1. trigonal ordered Ta0.5Nb0.5N (P-3m1), shear strain of +2.25% between the [1-100] and [0001] directions: DFT-PBE density of states N(E) averaged over approximately EF ± 0.2 eV 0.204 states/eV per atom
2. AuCuV2Se4 (P-6m2), at 15 GPa: DFT-PBE density of states N(E) averaged over approximately EF ± 0.2 eV 0.398 states/eV per atom
3. orthorhombic ordered Sn1.5Ge0.5C (Imm2): DFT-PBEsol density of states N(E) averaged over approximately EF ± 0.2 eV 0.104 states/eV per atom
4. ZrSnTe4, 2D sheet: PBE+rVV10L density of states N(E) averaged over approximately EF ± 0.2 eV 0.348 states/eV per atom
5. orthorhombic Sn2CuCo5 (Pmm2): DFT-PBEsol density of states N(E) averaged over approximately EF ± 0.2 eV 1.462 states/eV per atom, spin polarization around the Fermi energy -64.92 %, maximum local spin moment 1.177 μB
6. tetragonal NiPtGeSi (P4mm), under biaxial strain of +4.5% in the (010) plane: r²SCAN+rVV10 density of states N(E) averaged over approximately EF ± 0.2 eV 0.294 states/eV per atom
7. rhombohedral SnAg (R-3m): DFT-PBEsol density of states N(E) averaged over approximately EF ± 0.2 eV 0.328 states/eV per atom
8. orthorhombic PbGe9 (Imm2): PBE+SOC density of states N(E) averaged over approximately EF ± 0.2 eV 0.063 states/eV per atom
9. trigonal Al5CuNiPt2 (P3m1), under an applied pressure of 4.5 GPa: PW91 density of states N(E) averaged over approximately EF ± 0.2 eV 0.476 states/eV per atom
10. Ge2SiC (P-6m2): DFT (LDA) (remark: doubtful) density of states N(E) averaged over approximately EF ± 0.2 eV 0.184 states/eV per atom
11. monoclinic NbTaC (P2/m): WC density of states N(E) averaged over approximately EF ± 0.2 eV 0.312 states/eV per atom
12. monoclinic Sn2Ni3Mn3 (Pm): DFT-PBE density of states N(E) averaged over approximately EF ± 0.2 eV 0.733 states/eV per atom, spin polarization around the Fermi energy -3.34 %, maximum local spin moment 3.316 μB
13. orthorhombic Ni4Pt2PdMn (Pmm2): DFT-PBE density of states N(E) averaged over approximately EF ± 0.2 eV 1.331 states/eV per atom, spin polarization around the Fermi energy -38.22 %, maximum local spin moment 3.474 μB
14. monoclinic AgW3 (P2/m), under biaxial strain of +1% in the (001) plane: DFT-PBE density of states N(E) averaged over approximately EF ± 0.2 eV 0.659 states/eV per atom, energy difference ΔE with respect to the unstrained lattice 3.199 meV per atom, ⟨σ∥⟩ (tension positive) 3.163 GPa
15. tetragonal La2MgGe2 (P4/mbm): BLYP density of states N(E) averaged over approximately EF ± 0.2 eV 0.363 states/eV per atom
16. Mo3TaSe8, 2D sheet: DFT (r2SCAN) density of states N(E) averaged over approximately EF ± 0.2 eV 0.357 states/eV per atom
17. trigonal Co7Ir3 (P3m1): rev-vdW-DF2 density of states N(E) averaged over approximately EF ± 0.2 eV 1.070 states/eV per atom, spin polarization around the Fermi energy -22.47 %, maximum local spin moment 1.645 μB
18. hexagonal NbP (P-6m2): DFT (r2SCAN) density of states N(E) averaged over approximately EF ± 0.2 eV 0.192 states/eV per atom, mean magnitude of the group velocity on the Fermi surface 3.555 10⁵ m/s
19. orthorhombic CuZnSi2 (Pmn21), with the lattice vectors of CoCuSi2: DFT-PBE density of states N(E) averaged over approximately EF ± 0.2 eV 0.332 states/eV per atom
20. monoclinic NbTa2TiC4 (P2/m): PBEsol+SOC density of states N(E) averaged over approximately EF ± 0.2 eV 0.329 states/eV per atom
21. CuSe, 2D sheet: DFT (LDA) density of states N(E) averaged over approximately EF ± 0.2 eV 0.738 states/eV per atom
22. rhombohedral ZrCdH6 (R-3m): DFT-PBE density of states N(E) averaged over approximately EF ± 0.2 eV 0.146 states/eV per atom
23. orthorhombic WTi (Cmmm), shear strain of +1.2% between the [010] and [100] directions: DFT-PBE density of states N(E) averaged over approximately EF ± 0.2 eV 1.410 states/eV per atom, mean magnitude of the group velocity on the Fermi surface 3.984 10⁵ m/s, energy difference ΔE with respect to the unstrained lattice 0.569 meV per atom, shear stress component 0.926 GPa
24. Ta2W2MoN5 (P3m1), +2.4% biaxial strain in the (0001) plane: TPSS (remark: doubtful: the k-mesh, or the interpolation on it, may be too coarse) density of states N(E) averaged over approximately EF ± 0.2 eV 0.417 states/eV per atom